DFT results

* C₄PbSi₃ (P3m1): DFT (PBEsol) minimum optical phonon frequency ω_min at the Γ point (imaginary modes negative) 85.05 1/cm
* SeTeZn₂ (Pmn2₁): DFT (PBEsol) minimum optical phonon frequency ω_min at the Γ point (imaginary modes negative) 42.35 1/cm
* AsIn₃PSb (P3m1): DFT (PBEsol) minimum optical phonon frequency ω_min at the Γ point (imaginary modes negative) 28.39 1/cm
* Li4MgHg2Ge (R3m): PET-MAD-S 1.6 (machine-learned potential) minimum optical phonon frequency ω_min at the Γ point (imaginary modes negative) 43.42 1/cm
* HfS₂Se₂Sn (P2/m): SevenNet-0+D3(BJ) (machine-learned potential) minimum optical phonon frequency ω_min at the Γ point (imaginary modes negative) 55.92 1/cm
* PdPtSi₂ (Pmc2₁): PET-OMAD-S (machine-learned potential) minimum optical phonon frequency ω_min at the Γ point (imaginary modes negative) 49.40 1/cm
* GaIn₄Sb₅ (R3m): PET-OMAD-S (machine-learned potential) minimum optical phonon frequency ω_min at the Γ point (imaginary modes negative) 25.86 1/cm
* MoN₂O₂Ti (C2/m): DFT (PBEsol) minimum optical phonon frequency ω_min at the Γ point (imaginary modes negative) 77.21 1/cm, average ε_∞ 10.02, static refractive index n(0) averaged over directions 3.165
* BiSbSeTe₂ (C2/m): PET-OMat-S+D3(BJ) (machine-learned potential) minimum optical phonon frequency ω_min at the Γ point (imaginary modes negative) 41.88 1/cm
* NiClI (R3m): DFT-LDA minimum optical phonon frequency ω_min at the Γ point (imaginary modes negative) 114.0 1/cm
* zinc metastannate (C2/m): MACE-MPA-0 (machine-learned potential) minimum optical phonon frequency ω_min at the Γ point (imaginary modes negative) 84.11 1/cm
* Bi₃SbSe₃Te₃ (Pm): PET-MAD-S 1.6+D3(BJ) (machine-learned potential) minimum optical phonon frequency ω_min at the Γ point (imaginary modes negative) 37.23 1/cm